Calculated properties

| Compound | Space group | System | Method | Result |
|---|---|---|---|---|
| trigonal ordered Mg0.5Zn0.5Se | P3m1 | - | PET-MAD-S 1.6+D3(BJ) (machine-learned potential) | G_Hill 21.31 GPa; E_VRH 56.58 GPa; C11 84.72 GPa; C12 41.09 GPa; C13 35.27 GPa; C33 99.85 GPa |
| hexagonal KZnAs | P6_3/mmc | ε_[0001] = +1.5%, uniaxial | PET-OMat-S (machine-learned potential) | direction-averaged lattice contribution to the thermal conductivity at room temperature 3.076 W/(m·K); lattice thermal conductivity κ⊥ (normal to c) at room temperature 4.025 W/(m·K); lattice contribution to the c-axis thermal conductivity at room temperature 1.178 W/(m·K); Tr(κL)/3 at room temperature with zero isotopic mass variance 3.121 W/(m·K) |